Calculated properties

According to RPBE at r2SCAN's lattice, a pair made of oxygen at the arsenic position and a hydrogen interstitial defect in cubic GaAs (0 charge state, C_3v configuration) (remark: the cell may be too small) has a bond length r(H–Ga) at the defect centre (64-site cell, one-point Brillouin-zone sampling) of 1.547 Å and a ⟨d(O–Ga)⟩ (defect O, 3 neighbors, 64-site cell, 1 k-point) of 2.010 Å.